Computed values

Calculations on Cs₂TcI₅ (space group P4/mmm, tetragonal) with r²SCAN+rVV10 yield a computed band gap of 0.6 eV.
With r²SCAN+rVV10, we obtain for Pb2Bi2Te5 (space group P3m1) a computed band gap of 0.1 eV.
Calculations on Cs₂MgF₄ (space group I4/mmm, tetragonal) with r²SCAN0 yield a computed band gap of 9.8 eV.
Calculations on Rb₂LiUH₆ (space group Fm3̄m, cubic) with r²SCAN yield a computed band gap of 0.4 eV.